Calculated properties

hybrid DFT (HSE06) gives Ca2LaO6Ta (R-3) a theoretical band gap of 5.38 eV.